Calculated properties

Calculations on Fr8ZrSnTe8 in Amm2 with PET-MAD-S 1.6 (machine-learned potential) yield a ΔEf of -1.1 eV per atom. With PET-OMAD-S (machine-learned potential), we obtain for Hf3TaP4 in P3m1 a ΔEf of -1.2 eV per atom. Calculations on La4AgPdSn8 in Cm with BEEF-vdW (remark: doubtful: it includes the strain energy of another functional's geometry) yield a ΔEf of -0.6 eV per atom. With DFT-HSE06, we obtain for half-Heusler ScAuSn in F-43m (remark: doubtful: it includes the strain energy of another functional's geometry) a ΔEf of -0.9 eV per atom.